Calculated properties

Task: estimate the r²SCAN+D3(BJ) result for Sr4Ca2P3At3 (C2/m) (remark: doubtful: it includes the strain energy of another functional's geometry).
Answer: alloy formation enthalpy from the R-3m parent compounds Sr2PAt and Ca2PAt 6.337 meV atom⁻¹